[PBEsol] L12 Ir3Ti [Pm-3m], Mn_Ti, substituted fraction x = 1/8: a-axis length = 3.826 Å, ⟨dNN⟩ (dopant site, 12-fold coordination) = 2.669 Å, ΔV/V (per-atom volumes) = -0.582 %
[r2SCAN] CuPd2Ca2 [Immm]: a-axis length = 4.268 Å, b-axis lattice constant = 5.610 Å, c = 8.577 Å, ρ = 5.766 g cm⁻³, mean NN distance = 2.721 Å, shortest interatomic contact = 2.566 Å